First-principles data

Task: estimate the r2SCAN result for boron on the carbon site (site 1 of 2) in C3Ga2N3V8 in P-3m1 (doped with 11.1% boron).
Answer: unit-cell parameter a 2.924 Å, lattice parameter c 22.23 Å, avg. dopant–NN distance (6 neighbors) 2.119 Å and volume change per atom 0.292 %

Q: What does PBEsol give for zirconium on the scandium site (site 2 of 5) in Al3FeSc12 in P4/mmm (substituted fraction x = 1/24)?
A: The unit-cell parameter a is 4.354 Å, the lattice parameter c is 17.30 Å, the avg. dopant–NN distance (12 neighbors) is 3.063 Å and the volume change per atom is -0.262 %.

Q: What does r2SCAN+D3(BJ) give for Se6VZr2 in C2/m (remark: doubtful: two programs disagree under rVV10)?
A: The unit-cell parameter a is 16.29 Å and the lattice parameter c is 7.650 Å.

Task: estimate the r2SCAN result for germanium on the carbon site in CSi2 in I4_1/amd (substituted fraction x = 1/10).
Answer: unit-cell parameter a 3.374 Å, lattice parameter c 14.52 Å, avg. dopant–NN distance (4 neighbors) 2.315 Å and volume change per atom 5.209 %

Task: estimate the r2SCAN result for AlPd5Zn4 in P4/mmm.
Answer: unit-cell parameter a 3.100 Å, lattice parameter c 14.54 Å, calculated density 9.751 g/cc, mean nearest-neighbour distance 2.619 Å and minimum atomic pair distance r_min 2.614 Å

Q: What does r2SCAN give for CaHgSn in P6_3mc?
A: The unit-cell parameter a is 4.833 Å, the lattice parameter c is 7.809 Å, the calculated density is 7.555 g/cc, the mean nearest-neighbour distance is 2.982 Å and the minimum atomic pair distance r_min is 2.901 Å.

Task: estimate the r2SCAN result for CaP4Y2Zr in P2/m.
Answer: unit-cell parameter a 6.816 Å, b-axis length 3.954 Å and lattice parameter c 6.896 Å

Task: estimate the r2SCAN result for hafnium on a lattice site in alpha-Co in P6_3/mmc (substituted fraction x = 1/36).
Answer: unit-cell parameter a 2.491 Å, lattice parameter c 4.060 Å, avg. dopant–NN distance (12 neighbors) 2.595 Å and volume change per atom 3.095 %

Q: What does HSE06 give for selenium on the sulfur site (4-fold site) in MgO7S2 in P-1 (substituted fraction x = 1/8)?
A: The unit-cell parameter a is 4.971 Å, the b-axis length is 6.977 Å, the lattice parameter c is 8.418 Å, the avg. dopant–NN distance (4 neighbors) is 1.645 Å and the volume change per atom is 1.808 %.

Q: What does r2SCAN give for AlC2Ge12Si13 in P1?
A: The unit-cell parameter a is 8.481 Å, the b-axis length is 8.514 Å and the lattice parameter c is 8.518 Å.

Q: What does r2SCAN give for tungsten on the titanium site in Ir2Sn3Ti3 in P-62m (substituted fraction x = 1/9)?
A: The unit-cell parameter a is 7.455 Å, the lattice parameter c is 2.951 Å, the avg. dopant–NN distance (12 neighbors) is 2.885 Å and the volume change per atom is -0.207 %.

Q: What does r2SCAN give for germanium on the gallium site (next to 3 As and 1 P) in AlAs2Ga2P in C2 (substituted fraction x = 1/12)?
A: The unit-cell parameter a is 5.626 Å, the b-axis length is 16.75 Å, the lattice parameter c is 5.616 Å, the avg. dopant–NN distance (4 neighbors) is 2.462 Å and the volume change per atom is 0.559 %.

Task: estimate the r2SCAN result for bismuth on the sulfur site (site 2 of 3) in Hg2S3Se3Zn4 in P1 (substituted fraction x = 1/6).
Answer: unit-cell parameter a 3.944 Å, b-axis length 6.719 Å, lattice parameter c 10.98 Å, avg. dopant–NN distance (4 neighbors) 2.712 Å and volume change per atom 3.348 %

Task: estimate the r2SCAN result for Bi substituting for Os in RuOsTe4 in P2/m (1 in 4).
Answer: unit-cell parameter a 5.449 Å, b-axis length 4.134 Å, lattice parameter c 6.593 Å, avg. dopant–NN distance (6 neighbors) 2.987 Å and volume change per atom 6.750 %

Q: What does r2SCAN give for Lu substituting for Sr in antiperovskite Sr3SnO in Pm-3m (1 in 24)?
A: The unit-cell parameter a is 5.126 Å, the avg. dopant–NN distance (2 neighbors) is 2.250 Å and the volume change per atom is -1.243 %.

Q: What does r2SCAN give for BaFeO6Os in P312?
A: The unit-cell parameter a is 5.103 Å and the lattice parameter c is 5.648 Å.

Q: What does r2SCAN give for As3WY in P2_1/m?
A: The unit-cell parameter a is 7.364 Å, the b-axis length is 4.278 Å, the lattice parameter c is 10.06 Å, the calculated density is 5.481 g/cc, the mean nearest-neighbour distance is 2.497 Å and the conventional-cell β is 108.0 degrees.

Task: estimate the PBEsol result for indium on the tin site in Pt2SnU in P6_3/mmc (substituted fraction x = 1/8).
Answer: unit-cell parameter a 4.122 Å, lattice parameter c 11.45 Å, avg. dopant–NN distance (6 neighbors) 2.767 Å and volume change per atom -0.146 %

Task: estimate the r2SCAN result for molybdenum on the tantalum site in PdTa in P4/nmm (substituted fraction x = 1/16).
Answer: unit-cell parameter a 3.289 Å, lattice parameter c 6.039 Å, avg. dopant–NN distance (14 neighbors) 2.963 Å and volume change per atom -0.349 %

Task: estimate the PBEsol result for Au2MgMn in P4/mmm.
Answer: unit-cell parameter a 3.206 Å and lattice parameter c 6.420 Å

Q: What does r2SCAN give for indium on the antimony site in famatinite Cu3S4Sb (substituted fraction x = 1/4)?
A: The unit-cell parameter a is 5.361 Å, the lattice parameter c is 10.75 Å, the avg. dopant–NN distance (4 neighbors) is 2.463 Å and the volume change per atom is -0.293 %.

Task: estimate the r2SCAN result for cobalt on the chromium site in CrHf2N3 in P-3m1 (substituted fraction x = 1/8).
Answer: unit-cell parameter a 3.159 Å, lattice parameter c 14.86 Å, avg. dopant–NN distance (6 neighbors) 2.230 Å and volume change per atom 0.340 %

Q: What does r2SCAN give for lutetium on the yttrium site in fergusonite NbO4Y in C2/c (substituted fraction x = 1/4)?
A: The unit-cell parameter a is 7.069 Å, the b-axis length is 10.95 Å, the lattice parameter c is 5.085 Å, the avg. dopant–NN distance (8 neighbors) is 2.331 Å and the volume change per atom is -0.792 %.

Q: What does PBEsol give for manganese on the nickel site in Cu2Ni3Y in P6/mmm (substituted fraction x = 1/18)?
A: The unit-cell parameter a is 4.892 Å, the lattice parameter c is 3.924 Å, the avg. dopant–NN distance (8 neighbors) is 2.433 Å and the volume change per atom is 0.704 %.

Task: estimate the HSE06 result for HfO6Ti2 in P1.
Answer: unit-cell parameter a 14.42 Å, b-axis length 3.062 Å and lattice parameter c 4.766 Å

Task: estimate the r2SCAN result for cadmium on the boron site in B2Ba2MgO6 in R-3m (substituted fraction x = 1/8).
Answer: unit-cell parameter a 5.461 Å, lattice parameter c 16.59 Å, avg. dopant–NN distance (3 neighbors) 1.982 Å and volume change per atom 4.297 %

Task: estimate the r2SCAN result for Cs2MoCl4Br2 in I4/mmm.
Answer: unit-cell parameter a 7.439 Å and lattice parameter c 10.71 Å

Task: estimate the r2SCAN+rVV10 result for Sb substituting for Te (site 1 of 3) in WMoSeTe3 in Pmm2 (1 in 12).
Answer: unit-cell parameter a 3.486 Å, b-axis length 13.79 Å, lattice parameter c 6.047 Å, avg. dopant–NN distance (3 neighbors) 2.751 Å and volume change per atom -1.011 %

Task: estimate the HSE06 result for Pd substituting for Ag in CaAg2O4 in I41/a (1 in 8).
Answer: unit-cell parameter a 5.964 Å, lattice parameter c 9.999 Å, avg. dopant–NN distance (4 neighbors) 1.944 Å and volume change per atom 0.016 %

Task: estimate the r2SCAN result for AlB2-type HfB2 in P6/mmm.
Answer: unit-cell parameter a 3.133 Å, lattice parameter c 3.478 Å, calculated density 11.23 g/cc, mean nearest-neighbour distance 2.043 Å and minimum atomic pair distance r_min 1.809 Å
Experimentally, it has a = 3.141, c = 3.47 Å (ZrB2 type, hexagonal, X-ray diffraction) and a density of 11.2 g/cm³ (AlB2 type, X-ray density).

Task: estimate the PBEsol result for zinc on the aluminum site in Al2CuNi in Fm-3m (substituted fraction x = 1/16).
Answer: unit-cell parameter a 5.802 Å, avg. dopant–NN distance (8 neighbors) 2.530 Å and volume change per atom -0.074 %

Task: estimate the r2SCAN result for chlorine on the sulfur site (next to 1 Cu and 2 Pt) in lisiguangite (BiCuPtS3) (substituted fraction x = 1/24).
Answer: unit-cell parameter a 4.966 Å, b-axis length 7.770 Å, lattice parameter c 12.61 Å, avg. dopant–NN distance (3 neighbors) 2.463 Å and volume change per atom 0.256 %